* Ti2Rb2As2H [I4/mmm]: r2SCAN+rVV10 volume 22.0 Å³/atom
* YZrOs4 [P-3m1], (10-10) surface: PBE work function 3.54 eV
* Hf2PdS6 [P-3m1], species: S, start: crystal: r2SCAN+rVV10 (remark: the crystal is unstable) energy to give off solid S -0.27 eV per S atom
* Zn4Pd13Pr6 [Im-3m]: r2SCAN formation energy -0.81 eV/atom